Calculated properties

According to HSE06, the Ruddlesden-Popper Rb$_{3}$Cd$_{2}$Cl$_{7}$ (100) surface (7.8 Å film) has a theoretical band gap of 3.94 eV.

According to r2SCAN, Al substituting for Co in CoPdNi2 [P4/mmm] (1 in 8) has a lattice constant a of 2.592 Å, a lattice constant c of 7.045 Å, a mean distance from the doped site to its 12 nearest neighbours of 2.517 Å and a change in volume per atom of 0.604 %.